{"formula": "Al₄PtIr₃(1 1 0) slab", "sg": "P4/mmm, tetragonal", "case": "8.2 Å film", "xc": "PBEsol", "E_surf [J/m2]": 2.25}
{"formula": "In₂PSb(0 1 0) slab", "sg": "Cm, monoclinic", "case": "4.4 Å film", "xc": "HSE06", "E_surf [J/m2]": 0.39}
{"formula": "CuInSTe", "sg": "Cc", "case": "(010) surface, 12.4 Å film", "xc": "PET-MAD-S 1.6 (machine-learned potential)", "E_surf [J/m2]": 0.40}
{"formula": "V2GaC", "sg": "R-3m", "case": "(11-20) surface, 5.8 Å film", "xc": "PBEsol", "E_surf [J/m2]": 2.80}